DFT results

compound, space group, system, theory, result
Ba2BiNbO6, P4/mmm, at 8 GPa, DFT-LDA, "near-Fermi-level density of states (DOS, window half-width ≈ 0.2 eV) 0.152 states/eV per atom"
TaZn₂, #227, +1% uniaxial strain along [111], LDA (VWN), N(EF) 0.395 states/eV per atom